r2SCAN+rVV10 with HSE06 band edges run on ordered Mg0.125Cd0.875Te (space group F-43m, No. 216), N_Te defect, at (0.12, 0.12, 0.12), Wyckoff 16e, for the growth condition that minimizes the defect's E_f finished: formation energy in the +1 charge state with the Fermi level at the valence band maximum = 3.70 eV, formation energy in the 0 charge state with the Fermi level at the valence band maximum = 3.30 eV, formation energy in the -1 charge state with the Fermi level at the valence band maximum = 3.39 eV
r2SCAN+U run on magnesium nickel oxide (MgNi2O3) (space group Immm, No. 71), (103) surface plane, outermost layer MgNi2O3, subsurface MgNi2O3 finished: E_CBM − E_SS (lowest unoccupied surface state) = 0.56 eV, direction-averaged surface stress (tensile positive) = 3.6 N/m
r2SCAN run on zincblende GaSb, silicon interstitial migration, net charge 0 finished: activation energy for 3D migration = 0.40 eV
r2SCAN with HSE06 band edges run on ordered Ga0.25Al1.75O3 (space group R-3, No. 148), Cl_O defect, site (0.0, 0.16, 0.25), multiplicity 18, Wyckoff letter f finished: ZPL energy for hole capture by the 0 charge state = 5.82 eV, lattice reorganization energy λ (h⁺ capture, initial q = 0) = 1.73 eV, mean phonon energy ħω for hole capture at q = 0 = 72 meV, Huang–Rhys factor S (lower bound, hole capture, q = 0) = 24.1, classical hole capture barrier from the configuration coordinate diagram (initial charge 0) = 2.43 eV, luminescence peak if a centre of charge 0 captures a hole radiatively = 4.10 eV
r2SCAN run on tantalum cobalt phosphide (Ta4CoP) (space group P4/mcc, No. 124), (001) surface plane, outermost layer half a plane of CoP, subsurface 4 Ta finished: surface energy = 2.66 J/m²
r2SCAN with HSE06 band edges run on Al2 O7 Si2 (space group C2/m, No. 12), Al_Si defect (remark: The perfect crystal gains by a distortion that a defect or a carrier set off in another calculation, so it is probably unstable at 0 K, and these numbers are for the undistorted form) finished: unpaired-spin count for q = +2 = 1, unpaired-spin count for q = +1 = 0.00, unpaired-spin count for q = 0 = 1, unpaired-spin count for q = -1 = 0.00
r2SCAN run on barium palladium tungsten oxide (BaPdWO6) (space group P312, No. 149), (11-22) surface plane, outermost layer O, subsurface 2 O finished: offset of occupied surface levels above the VB edge = 0.19 eV, E_CBM − E_SS (lowest unoccupied surface state) = 1.16 eV, direction-averaged surface stress (tensile positive) = 0.3 N/m
r2SCAN with HSE06 band edges run on barium zinc platinum oxide (Ba3ZnPtO6) (space group R-3c, No. 167), Li_Zn defect, growth conditions most conducive to defect formation finished: formation energy in the 0 charge state with the Fermi level at the valence band maximum = 0.03 eV, formation energy in the -1 charge state with the Fermi level at the valence band maximum = 1.02 eV
r2SCAN run on strontium rhodium tantalum oxide (Sr4RhTaO8) (space group Cmmm, No. 65), (021) surface plane, outermost layer half a plane of Rh, subsurface O, from the bulk band edges finished: EA = 1.90 eV
r2SCAN with HSE06 band edges run on ScAlCO (space group P63mc), C vacancy (remark: further charges may be stable) finished: PL FWHM (300 K, hole capture, initial charge +1) = 0.42 eV
r2SCAN run on Nb0.75Ta0.25B2 (space group P6/mmm), random alloy finished: mixing energy = -2.5 meV atom⁻¹, regular-solution coefficient of the mixing energy = -0.040 eV per shared site, calculated density = 8.21 g/cc, excess volume over the linear Vegard interpolation between end members = 0.0 %
r2SCAN with HSE06 band edges run on La1 O9 Sb3 (space group Cmcm, No. 63), Cl_O defect, 8f (0, 0.16, 0.62), growth conditions giving the lowest defect formation energy (remark: further charges may be stable) finished: formation energy (E_F = E_g/2) = 0.76 eV
r2SCAN with HSE06 band edges run on potassium sodium molybdenum oxide (K5Na3Mo4O16) (space group P1, No. 1), Nd_Na defect, site 1a: 0.72 0.38 0.59 (remark: further charges may be stable) finished: PL FWHM (300 K, hole capture, initial charge +1) = 0.46 eV
r2SCAN run on UCr2Al20 intermetallic (space group Fd-3m, No. 227), (111) surface plane, outermost layer 3 Al, subsurface 3 Al and 6 Al finished: E_vac − E_F = 4.40 eV
r2SCAN+rVV10 with HSE06 band edges run on ScSbSe3 (space group R3m), F on Se's site, site 3a at 0 0 0.38 finished: E(+/-) - E_VBM = 0.75 eV, E_CBM - E(+/-) = 0.49 eV
r2SCAN+rVV10 run on K2SmP2S7 (space group C2), (001) surface, ending in K over S, from the bulk band edges (remark: 4f levels left out) finished: ionisation energy = 5.02 eV